Simulation summary

Crystal	Symmetry	System	observed	Method	Remark	Result
In₃PdSc₄	-	(110) slab, ca. 9 Å thick, in the ordered crystal's own setting, outermost In sites occupied by Al	-	GGA-PBEsol	-	D(E) averaged from about 0.2 eV below to about 0.2 eV above E_F 0.880 states/eV per atom
Au₂GaLa₂	P4/mbm	Y_La defect, 1/12 substitution	-	r²SCAN	-	D(E) averaged from about 0.4 eV below to about 0.4 eV above E_F 0.660 states/eV per atom
Rb₂Se₅V	C2	-	-	HISS	not the ground state	net magnetization 0.12 μB/atom
Al₂CaCu₂	P4/nmm	-	-	r²SCAN	-	formation enthalpy -0.28 eV/atom
Co₂NiTa	I4̄m2	(100) surface, 9.0 Å slab	-	vdW-DF-cx	-	net magnetization 0.32 μB/atom
Co₃Fe₅Pt₂	P4/mmm	-	-	GGA-PBEsol	-	bulk elastic modulus 217 GPa
Bi2InO4F	C2/m	(010) surface, 3.4 Å film	-	HSE	-	theoretical direct gap E_g,dir 4.767 eV
Ni₅Pd₂Pt₂	C2/m	(100) surface, 10.4 Å slab	-	GGA-PBEsol	-	net magnetization 0.56 μB/atom
Bi₂F₈Zn	C2/m	(010) surface, 11.0 Å slab	-	HISS	doubtful: it includes the strain energy of another functional's geometry	E_surf 0.43 J/m2
N₃OY₈	C222	-	-	LDA	doubtful: it includes the strain energy of another functional's geometry	formation enthalpy -1.66 eV/atom
CdO₃Zn₂	I4̄m2	(100) surface, 6.6 Å slab	-	HSE	-	avg. NN distance r_NN 1.953 angstrom; distance between the top and bottom atomic planes of the slab 5.105 angstrom; min. internuclear distance 1.867 angstrom
ordered LaTa₂Si₁.₅Ge₀.₅C	I4mm	-	-	PET-MAD-S 1.6 (machine-learned potential)	-	V/N 17.5 Å3/atom
Ru2RhAl3	P-3m1	(10-10) surface, 7.3 Å film	-	HSE12s	-	theoretical energy gap 0.00 eV
PtSSe	P3m1	P_S defect (site 3 of 4), dopant: P, 8.33%	-	r2SCAN+rVV10	-	lattice parameter along the a axis 3.654 angstrom; cell parameter along the c axis 20.28 angstrom; mean dopant-site bond length (CN = 3) 2.384 angstrom; lattice volume change on a per-atom basis -2.437 %
BeBr₃Tl	C2/m	(001) surface, 21.7 Å slab	-	GGA-PBEsol	-	theoretical energy gap 3.44 eV
S₇TaTeW₃	P1	I_S defect (site 3 of 7), 1/14 substitution	-	MACE-MPA-0 (machine-learned potential)	doubtful: it includes the strain energy of another functional's geometry	energy of substitution 1.25 eV
ordered Mg₀.₂Zn₀.₈Se	I4̄	(100) surface, 4.5 Å slab	-	r²SCAN	-	valence band maximum below the vacuum level 6.18 eV
Pb₅Se₂Sn₂Te₅	Cm	Li_Pb defect (site 2 of 5), 1/15 substitution	-	optB88-vdW	-	theoretical widest band gap in the vicinity of the Fermi level 0.534 eV; theoretical highest occupied to lowest unoccupied eigenvalue gap 0.000 eV
MgPt₃	Cmmm	Cd_Mg defect, 1/8 substitution	-	r²SCAN	-	energy of substitution 1.25 eV
MgRu₂Ta	Fm3̄m	(110) surface, 6.6 Å slab	-	LDA	-	D(E) averaged from about 0.2 eV below to about 0.2 eV above E_F 0.789 states/eV per atom
triclinic IrTe₂	-	As_Te defect (site 3 of 5), 1/30 substitution	-	r2SCAN+SOC	doubtful: it includes the strain energy of another functional's geometry	energy of substitution 0.30 eV
YCu4P2	P42/mnm	(001) surface, 7.5 Å film	-	r2SCAN+SOC	-	theoretical energy gap 0.00 eV
Co₃TaTi₂	P4/mmm	Hf_Ti defect, 1/8 substitution	-	r²SCAN	doubtful: it relaxed to a cell whose proportions differ from the given one's by over 8%	energy of substitution -3.28 eV
Al₂Se₃	I4₁md	In_Al defect, 1/16 substitution	undoped Al2Se3 (wurtzite, P63mc): band gap = 3.1 eV (298 K)	HISS	-	theoretical widest band gap in the vicinity of the Fermi level 3.669 eV; theoretical highest occupied to lowest unoccupied eigenvalue gap 3.669 eV